Simulation summary

| compound | case | method | E_HOMO − E_vac of the slab before reaction [eV] | lowest unoccupied level of the slab relative to the vacuum level before reaction [eV] |
|---|---|---|---|---|
| α-quartz SiO2(0001) surface with 9.7 geminal OH groups per nm² | etch step (*O)SiF3 + CH3F(g) → *OCH3 + SiF4(g) (CH3F breaking the last Si-O back bond; once the site has reacted with 1 HF), 1.44 nm² cell | r²SCAN+rVV10 | -8.18 | -1.93 |